Calculated properties

Calculations on the (N_i–V_Ni) defect complex in orthorhombic Al3Ni5 [Cmmm, No. 65] (empty 2a Ni site, cell setting where a < b) with r2SCAN (remark: not checked against measurements) yield a formation energy relative to the most stable N site in the extreme Ni-rich limit, where a native defect has zero formation energy of 1.02 eV, a formation energy relative to the most stable N site in the extreme Al-rich limit, where a native defect has zero formation energy of 0.69 eV and a defect formation energy relative to the lowest-energy N site, with chemical potentials halfway between their extremes of 0.85 eV. Calculations on the (N_i–V_Al) defect complex in tetragonal titanium trialuminide (Al3Ti) [I4/mmm, No. 139] (vacancy at the 2b Wyckoff position of Al, Strukturbericht D0_22) with r2SCAN (remark: not checked against measurements) yield a formation energy relative to the most stable N site in the extreme Al-rich limit, where a native defect has zero formation energy of 1.66 eV, a formation energy relative to the most stable N site in the extreme Ti-rich limit, where a native defect has zero formation energy of 1.00 eV and a defect formation energy relative to the lowest-energy N site, with chemical potentials halfway between their extremes of 1.33 eV.